When adsorbed RhCl on Rh(211) with preadsorbed P at 3.7 atoms/nm² (periodic surface cell of 1.07 square nanometres) is calculated with rev-vdW-DF2, the net Bader charge of the adsorbate is -0.25 e, the Δφ on adsorption is 0.00 eV and the highest harmonic wavenumber of the adsorbate is 232 1/cm.